First-principles data

compound  space group  system  theory  remark  result
polar Pca2₁ phase of Hf0.75Zr0.25O2 with 12.5 cat.% Al and compensating vacancies on 3.12% of O sites  -  stress-free, Hf21Zr7Al4O62 SQS supercell, one configuration  PBEsol  not checked against measurements  one third of the trace of the optical dielectric tensor 4.96
low-density non-crystalline InGaZnO4 (mass density 5.24 g/cm³)  -  Zn atom (bonded to 3 O and 1 H; to 4 O without the defect; 1.72 Å from the defect) at an O vacancy holding one H (charge -1; as H on metal; the missing O was bonded to 1 In, 1 Ga and 1 Zn; nearest metals Ga at 1.7 Å, Zn at 1.9 Å, Zn at 2.9 Å, In at 3.2 Å and In at 3.6 Å)  r2SCAN  such values missed their lab check; a learned potential made the glass; it may ionize in a larger cell; metals trap two of the electrons, and in HSE06 such forms are almost never as stable as charge +1  ⁶⁷Zn quadrupole coupling C_Q (eQV_zz/h) 25.8 MHz; ηQ 0.22
rutile TiO2 with 2 La_Ti and 1 V_O per 8-f.u. cell  -  lowest-energy configuration found, (110) film under -2% biaxial strain, space group P1, ideal rutile axes with a ≤ b  PBEsol on r²SCAN+rVV10 geometries  this method missed its lab check; the rutile cell is probably only metastable; the rutile cell is partly reconstructed; for one orientation of the dopants  ε∞ along a 4.97; high-frequency dielectric constant along b 5.03; optical dielectric constant along the c axis 5.39
5-layer stack of WSe2 in AbA CaC AbA BaB AbA stacking  -  anion positions in capital letters, lowest atomic plane first  HSE06 on r²SCAN+rVV10 geometries  not checked against measurements  difference in mean electrostatic potential at the atomic sites (layer 2 minus layer 1, counted from the bottom) 51.0 mV; difference in mean electrostatic potential at the atomic sites (layer 3 minus layer 2, counted from the bottom) -44.2 mV; difference in mean electrostatic potential at the atomic sites (layer 4 minus layer 3, counted from the bottom) -0.8 mV; difference in mean electrostatic potential at the atomic sites (layer 5 minus layer 4, counted from the bottom) -7.5 mV
Ru(0001) surface carrying 7.9 adsorbed bromine atoms per nm², with no termination before adsorption  -  removal of one surface atom as RuBr3(g), simulation cell with a 0.76 nm² cross-section parallel to the surface  r²SCAN+rVV10  not checked against measurements; an upper bound  E_removal (easiest site found, any ligands from the surface) 6.99 eV
polar Pca2₁ phase of Hf0.5Zr0.5O2 with 9.38 cat.% Pb and compensating vacancies on 4.69% of O sites  -  stress-free, Zr15Hf14Pb3O61 SQS supercell, one configuration  r²SCAN+rVV10  -  cell volume normalized per cation site 34.19 Å^3; mean anion polar displacement (fluorite reference) 0.275 angstrom
Sc3Ni4Si4  Immm  r2SCAN structure, axes a < b < c  PBEsol + Boltzmann transport with a constant mean free path  not checked against measurements  orbital magnetoresistance with the field perpendicular to the current (three-axis average, field × mean free path = 100 T nm) 2.4 %; orbital magnetoresistance with the field perpendicular to the current (three-axis average, field × mean free path = 1000 T nm) 53 %; orbital Δρ∥/ρ0 averaged over three axes at Bℓ = 100 T·nm 1.2 %; orbital Δρ∥/ρ0 averaged over three axes at Bℓ = 1000 T·nm 21 %
Si-rich a-SiN:H with 13 at.% H (Si52N56H16 model)  -  reaction Si-Si + H2O → Si-OH + H-Si of one molecule with one Si-Si bond, at one 2.58 Å bond picked as typical, with the attacked Si bonded to 3 N and 1 Si, and the leaving Si to 3 N and 1 Si at angles of 100°, 117° and 123° to the bond, at the transition state  r²SCAN+rVV10  the glass is a bond-switching model; other bonds change too; the highest of 2 saddles  imaginary frequency (rest of the glass fixed) 1313 1/cm; separation between the attacked Si and the departing Si 2.97 angstrom; Si–O_mol distance at the attacked Si 2.88 angstrom; distance between the O of the molecule and the transferred H 1.42 angstrom; distance between the leaving-group silicon and the transferring hydrogen 2.03 angstrom
bare Mo(110)  -  surface Mo atom (bonded to 10 Mo, and to Cl of the adsorbate; level with the adsorbate-free surface's top heavy atom; one of 8 alike) beside the adsorbed product of the step WCl4* → WCl3* + Cl* (earlier: WCl5 dissociates at its bond to Cl), coverage 0.89 per nm²  r²SCAN ΔSCF on r²SCAN+rVV10 geometries  its lab check passed, but had no case like this; the product may have lower forms  Mo 3d5/2 core-electron binding energy (CEBE) from EF on a scale anchored to one measured line 227.72 eV; Mo 3d5/2 BE shift from the substrate signal -0.17 eV; Mo 3d5/2 CLS in the initial-state approximation, relative to the substrate peak -0.02 eV; final-state term of ΔEB(Mo 3d5/2) relative to the substrate peak -0.15 eV
Ta3I7  Cmce, no. 64  -  optB88-vdW//rev-vdW-DF2  not checked against measurements  ΔHf (from solid Ta and I₂ gas) -0.80 eV atom⁻¹
wurtzite SiC, 180° domain wall, (21-30) wall plane  -  at -2% biaxial strain transverse to the polar axis, IDB* domain wall, kink-to-kink distance 2½ cells, step carried by the kinks already present  r2SCAN  not checked against measurements  domain wall formation energy (DWE) 574.6 mJ/m²; domain-wall motion barrier per unit wall area 424.6 mJ/m²; polarisation difference between the two domains separated by the wall 399.5 μC cm⁻²
Y3Cu4Sn4  Immm  axes a < b < c  r2SCAN  -  unit cell dimension a 4.452 angstrom; unit cell dimension b 6.929 angstrom; c-axis lattice parameter 14.667 angstrom
amorphous oxide with a metal composition of In:Ga:Zn = 1:3:6  -  O atom (neighbours Ga at 1.87 Å (which has 5 O), Zn at 1.94 Å (4 O), Zn at 2.02 Å (5 O), Zn at 2.33 Å (5 O); 2.52 Å from the defect) at interstitial H (charge 0; as H on metal; nearest metals Zn at 1.8 Å, Zn at 1.8 Å, Zn at 2.1 Å, Zn at 2.4 Å and Ga at 3.0 Å)  HSE06 on r²SCAN geometries  a learned potential made the glass; the structure isn't a minimum in HSE06; this form is never the stable one in HSE06  s-orbital spin population in the atom's PAW sphere 0.003 electrons; p-electron spin moment of the atom within its PAW sphere 0.093 electrons
the gas-phase oxygen transfer Ni(CO)3 + N2O → NiO(CO)3 + N2  -  -  ωB97X-D3(BJ)  a species has a lower, rearranged form  entropy of reaction at 298 K and 1 bar 26.5 J/(mol K); reaction zero-point energy change ΔE_ZPE -11.9 kJ/mol
the gas-phase reaction SeCl2 + H2O → SeCl(OH) + HCl  -  -  ωB97M-V//PBE0-D3(BJ)  not checked against measurements  ΔH(298 K) of reaction 34.1 kJ/mol; Gibbs free energy change of the reaction at 298 K and 1 bar 34 kJ/mol; Gibbs free energy change of the reaction at 500 K and 1 bar 33 kJ/mol; Gibbs free energy change of the reaction at 700 K and 1 bar 32 kJ/mol
Cl2 adsorbed on bare CoSi2(111), ending in a Si-Co-Si trilayer  -  coverage 0.91 per nm², reacted: split into 2 × Cl (on Co and Si), 1 Cl-Cl bond opened  vdW-DF2  not checked against measurements; may include a relaxation of the slab itself  reaction energy for chemisorption from the gas, with reaction at the surface (negative = exothermic) -3.63 eV
reaction Ru(C6H6)(chd)* → Ru(cyclo[CH2CHCHCHCHCH])(C6H6)* + H* on Al-terminated RuAl(100)  -  chd: 1,3-cyclohexadiene  r²SCAN+rVV10//rev-vdW-DF2  the same calculation in rev-vdW-DF2 missed its lab check; the barrier may be too low, as DFT didn't follow the whole path  activation barrier relative to the adsorbed reactant 0.98 eV; transition-state level on the energy profile, with the gas-phase reactant as zero 0.30 eV
a-Al2O3 with a surface OH coverage of 7.2 per nm²  -  MoCl5 adsorbed on a full inhibitor layer of butyltrihydroxysilane (bound by Si(nBu)(OH)3 + OH* → SiC4H11O3* + H2O; 3.6 per nm²), less one molecule per cell,, 1.11 nm² periodic slab, gas held at 10 Pa  transition-state theory on HSE06-D3(BJ)//r²SCAN+rVV10  not checked against measurements; one patch of a glass that a learned potential made; the reference layer relaxed to a lower form; the slab has a lower form; with estimated vibrations  base-10 logarithm of the equilibrium fractional coverage of the intact adsorbate at 400 °C, without reactions -2.6
CHOH(ads) → CH(ads) + OH(ads) on Co(0001)  -  -  RPBE//rev-vdW-DF2  -  activation barrier relative to the adsorbed reactant 0.65 eV
the gas-phase ion-pair formation e⁻ + YH2(OH) → YH(OH)⁺ + H⁻ + e⁻  -  -  B2GP-PLYP-D3(BJ)//ωB97X-D3(BJ)  not checked against measurements  reaction threshold energy from thermochemistry at 0 K 8.29 eV
F_O defect in a-In-Ga-Zn-O with a cation ratio of In:Ga:Zn = 3:1:1  -  averaged over sites  HSE06  a learned potential made the glass; not checked against measurements; the sites that gave a value needn't be typical  reaction energy ΔE for V_O (charge 0) + ½F2 → filled site (charge +1) with EF at the conduction band minimum (negative if favourable) -4.67 eV; reaction energy ΔE for V_O (charge +2) + ½F2 → filled site (charge +1) with EF at the conduction band minimum (negative if favourable) -4.15 eV
the reaction Ir(EtCp)(chd)* → Ir(chd)* + (EtCp)* on Ir(111)  -  chd: 1,3-cyclohexadiene  r²SCAN+rVV10//rev-vdW-DF2  the same calculation in rev-vdW-DF2 missed its lab check; DFT didn't follow the whole path; the saddle is mainly another motion than the bond's breaking  activation barrier relative to the adsorbed reactant 0.38 eV; transition-state level on the energy profile, with the gas-phase reactant as zero -1.33 eV
Si  -  (Sn_Si + C_i) complex, charge +1, spin 1/2, about Cs symmetry, nucleus: Si with 4 Si at 2.31 to 2.36 Å, 3.39 Å from the atom with the most spin, mean of 2 alike  r²SCAN on HSE06 geometries  sensitive to the k-mesh  net unpaired spin inside the atomic Voronoi polyhedron 0.040 electrons
amorphous Si3N4 with 4.3 NH2 and 4.3 NH per nm²  -  reaction N-H* + GeCl4 → N-GeCl3* + HCl, 1.16 nm² cell  optB88-vdW//r²SCAN+rVV10  r2SCAN+rVV10 missed its lab check on barriers; includes a surface proton's move; its edge-sharing tetrahedra may be unusually reactive; one patch of a glass that a learned potential made; the slab has a lower form  surface reaction barrier starting from the adsorbed state 0.75 eV
Sr2Rh5B4  Fmmm, no. 69  r2SCAN-relaxed structure, a < b < c  HSE06  -  areal ballistic conductance for transport normal to the (001) plane 0.350 ×10¹⁵ S/m²; areal ballistic conductance for transport normal to the (100) plane 0.360 ×10¹⁵ S/m²; areal ballistic conductance for transport normal to the (010) plane 0.322 ×10¹⁵ S/m²; areal ballistic conductance for transport normal to the (110) plane 0.359 ×10¹⁵ S/m²; areal ballistic conductance for transport normal to the (101) plane 0.364 ×10¹⁵ S/m²; areal ballistic conductance for transport normal to the (011) plane 0.357 ×10¹⁵ S/m²
α-cristobalite SiO2(101) surface with 4.9 single silanol groups per nm²  -  O atom (in CH3O3S; bonded to S) of the adsorbed product of the step OH* + MeSO3H → O3SMe* + H2O, 0.61 nm⁻² coverage  PBEsol ΔSCF on r²SCAN+rVV10 geometries  not checked against measurements; the product may have lower forms  core-level shift (CLS) of O 1s with respect to O bound to S in the free methanesulfonic acid molecule -0.24 eV
amorphous oxide with a metal composition of In:Ga:Zn = 3:1:2  -  O atom (bonded to 2 In, 1 Ga and 1 Zn; 2.88 Å from the defect) at interstitial H (charge +1; as a hydroxyl; nearest metals Ga at 2.7 Å, In at 2.8 Å, In at 2.8 Å, In at 2.8 Å and Zn at 2.9 Å)  r2SCAN  such values missed their lab check; a learned potential made the glass; includes a lasting rearrangement of the glass; the sign means little, as η is near 1  C_Q (e²qQ/h) of ¹⁷O -3.74 MHz; ηQ 0.94
Hf-alloyed SrTiO3 perovskite with 1 Hf on the Ti sublattice per 4 formula units  -  (110) layer biaxially strained by -2%, P1 space group, pseudocubic a axis no longer than b  PBEsol  not checked against measurements; for one orientation of the dopants; omits the quantum motion that keeps real SrTiO3 non-polar; includes local shifts around the defects  mean polar displacement Δ_Ti along a 0.059 angstrom; mean Ti polar displacement ⟨ub⟩ 0.056 angstrom; polar displacement parallel to c averaged over titanium sites 0.016 angstrom
Y-substituted wurtzite Al0.67Sc0.33N (12.5% cation-site substitution)  -  0 GPa, one Al26Sc16Y6N48 quasirandom supercell, lowest of the unconstrained ferroelectric switching paths found, 48 formula units  HSE06 on r²SCAN+rVV10 geometries  -  calculated E_gap (at the transition state) 3.25 eV
pristine W(110)  -  reaction Mo(C6H6)2 → Mo(C6H6)* + C6H6* at a full inhibitor layer of butanethiol (bound by BuSH → C4H9* + S* + ½ H2; 2.7 per nm²), cell footprint 1.48 nm²  rev-vdW-DF2//r²SCAN+rVV10  not checked against measurements; a spectator ligand has slipped on or left its metal; a structure isn't fully relaxed; the inhibitors move aside, over an unknown barrier  reaction energy from the separated reactants to the adsorbed products -0.97 eV
aqueous conversion of [Cu(C2H3O2)(OH)(H2O)3] (square pyramidal, doublet, ligand bound by 1 carboxyl O) to [Cu(C2H3O2)(OH)(H2O)2] (square pyramidal, doublet, ligand bound by 2 carboxyl O)  -  balanced by liquid water; ligand, in any protonation state: acetate  r²SCAN-D4/SMD//B3LYP-D4 with no outer waters  not checked against measurements  standard Gibbs free energy change at 25 °C 3.4 kJ/mol
the reactant complex of the gas-phase ligand exchange VOCl3 + Al(CH3)3 → VO(CH3)Cl2 + Al(CH3)2Cl  -  singlet  ωB97M-V//ωB97X-D3(BJ)  not checked against measurements  relative enthalpy at 298 K (vs. separated reactants) -34.5 kJ/mol